Computed values

Formula & Space group & Method & Density [g/cm³] & ΔE vs. competing phases [meV per atom] & Cohesion energy [eV/atom] & Total DOS at the Fermi energy [per eV per atom] \\
\hline
BaScSb & P4/nmm & r2SCAN & 5.06 & 65 & 3.83 & 0.57 \\
Ti₆PdSb & Pm3̄ & r2SCAN & 6.38 & 5 & 4.73 & 0.76 \\